The band of the Mo-F stretch of F bonded to Mo (the lower in wavenumber of 2 such; one mode per cell) at the reacting site after the step O-H* + MoF6 → O-MoF5* + HF on hydroxylated (0001) surface of α-Al2O3 at a bridging OH coverage of 15.3 nm⁻² (1.4 nm² surface cell) was studied in rev-vdW-DF2 (remark: not checked against measurements; the product may have lower forms; less sure, as it couples to atoms that were held), where its absolute IR intensity A per cell (E-field perpendicular to the surface) equals 15 km/mol.